Computed values

* Ti2FeRh9 (P4/mmm): r²SCAN 3d-projected electron count per Ti site in the occupied bands 2.7, DOS-weighted average of E − EF over occupied Ti 3d states -2.45 eV, 3d-projected electron count per Fe site in the occupied bands 6.4, DOS-weighted average of E − EF over occupied Fe 3d states -3.57 eV, 4d-projected electron count per Rh site in the occupied bands 8.2, DOS-weighted average of E − EF over occupied Rh 4d states -2.87 eV
* monoclinic Sn2Pd2Ba (No. 12): r²SCAN 5p-projected electron count per Ba site in the occupied bands 6.0, DOS-weighted average of E − EF over occupied Ba 5p states -13.69 eV, 4d-projected electron count per Pd site in the occupied bands 9.4, DOS-weighted average of E − EF over occupied Pd 4d states -3.12 eV, 5s-projected electron count per Sn site in the occupied bands 1.6, DOS-weighted average of E − EF over occupied Sn 5s states -7.35 eV
* orthorhombic Ga8Ag3Ho3 (No. 71): r²SCAN 4p-projected electron count per Ga site in the occupied bands 2.3, DOS-weighted average of E − EF over occupied Ga 4p states -3.85 eV
* cubic LaSrLiTeO6 (No. 216): r²SCAN 5d-projected electron count per La site in the occupied bands 1.1, La 5d-band center vs. VBM (occupied states) -2.46 eV, 4f-projected electron count per La site in the occupied bands 0.2, La 4f-band center vs. VBM (occupied states) -1.58 eV, 5s-projected electron count per Te site in the occupied bands 0.6, Te 5s-band center vs. VBM (occupied states) -8.75 eV
* monoclinic CsGaBP2O9H (No. 14): r²SCAN 1s-projected electron count per H site in the occupied bands 0.3, H 1s-band center vs. VBM (occupied states) -6.88 eV, 2p-projected electron count per B site in the occupied bands 1.1, B 2p-band center vs. VBM (occupied states) -6.63 eV, 3p-projected electron count per P site in the occupied bands 1.1, P 3p-band center vs. VBM (occupied states) -5.23 eV
* monoclinic TlNa3Rb2I6 (No. 12): r2SCAN+rVV10 4p-projected electron count per Rb site in the occupied bands 6.0, Rb 4p-band center vs. VBM (occupied states) -10.02 eV, 6s-projected electron count per Tl site in the occupied bands 2.0, Tl 6s-band center vs. VBM (occupied states) -3.90 eV, 6p-projected electron count per Tl site in the occupied bands 0.9, 5p-projected electron count per I site in the occupied bands 5.6
* rhombohedral TiZr3N4 (No. 166): r²SCAN 4d-projected electron count per Zr site in the occupied bands 2.4, DOS-weighted average of E − EF over occupied Zr 4d states -4.40 eV, 3d-projected electron count per Ti site in the occupied bands 2.5, DOS-weighted average of E − EF over occupied Ti 3d states -3.54 eV, 2p-projected electron count per N site in the occupied bands 4.2, DOS-weighted average of E − EF over occupied N 2p states -5.32 eV
* Dy8Rh5C12 (C2/m): r²SCAN 5d-projected electron count per Dy site in the occupied bands 1.9, DOS-weighted average of E − EF over occupied Dy 5d states -3.56 eV, 4d-projected electron count per Rh site in the occupied bands 8.2, DOS-weighted average of E − EF over occupied Rh 4d states -2.68 eV, 2p-projected electron count per C site in the occupied bands 3.1, DOS-weighted average of E − EF over occupied C 2p states -5.22 eV